Calculated properties

BaCl6CrTl in P-31c by r2SCAN+U+rVV10 => magnetisation 0.13 T